1. F8Hg2Ir (space group C2/m): r²SCAN distance to the conduction bottom of the other spin 0.43 eV